Simulation summary

formula  space group  system  theory  energy of a vacancy of Se in a face [eV]
GaHfSe₃  P3̄m1  element: Se  r²SCAN+rVV10  4.09